r²SCAN run on Th3InC2(10-12) surface [P63/mmc] finished: work function = 3.1 eV
BEEF-vdW run on MgPd3 [I4/mmm] finished: ρ_calc = 8.86 g cm⁻³, formation energy with respect to competing phases = -6 meV/atom, total DOS at the Fermi energy = 1.00 per eV per atom